DFT results

Crystal  Space group  System  Theory  Result
Pd-Cu compound PdCu5  F-43m, cubic  (111) face  DFT (PBE)  surface energy σ 1.2 J/m^2
Sr2SiSe4  P2_1, monoclinic  sodium replacing strontium  the study of a defect (r2SCAN+rVV10, against HSE06's band edges, with one trapped carrier's self-interaction removed)  defect formation energy for a midgap Fermi level, minimized over the allowed atomic chemical potentials -0.49 eV
CaBe2As2 (calcium beryllium arsenide)  I4/mmm, tetragonal  -  r2SCAN+rVV10  volumetric mass density 4.02 g cm⁻³; cohesion energy 3.91 eV per atom
Zn3SbI3(11-20) surface  R3m, rhombohedral  -  r2SCAN+rVV10  semilocal ionization energy 5.12 eV; electron affinity χ from a semilocal functional 3.45 eV
hafnium zirconate (HfZrO4)  P-4m2, tetragonal  -  r2SCAN meta-GGA  volumetric mass density 8.28 g cm⁻³; energy relative to competing phases 39 meV per atom
KVTeO6  P3, trigonal  neutral oxygen vacancy defect, O-rich  r2SCAN meta-GGA  formation energy E_f 1.4 eV
ilmenite-type CuVO3  R-3, rhombohedral  -  r2SCAN+rVV10  volumetric mass density 5.54 g cm⁻³; energy relative to competing phases -21 meV per atom; cohesion energy 5.49 eV per atom
CuFe2S6 (copper iron sulfide)  P2_1/c, monoclinic  -  r2SCAN+rVV10  volumetric mass density 4.83 g cm⁻³; energy relative to competing phases 26 meV per atom; cohesion energy 4.03 eV per atom; electronic DOS g(E_F) 0.27 per eV per atom